Task: estimate the TM result for HfMn2P2(100) (I4/mmm, no. 139) (7.6 Å slab) (remark: doubtful).
Answer: magnetic moment 0.46 μB per atom

Q: What does DFT (r2SCAN) give for La2NiTiO6 (R-3, no. 148) (remark: not the ground state)?
A: The magnetic moment is 0.20 μB per atom.

Task: estimate the DFT (PBEsol) result for FeCo4Pd6Cu (Pmm2, no. 25).
Answer: magnetic moment 1.05 μB per atom

Q: What does DFT (PBEsol) give for Co2PdPt (P-1, no. 2)?
A: The magnetic moment is 1.11 μB per atom.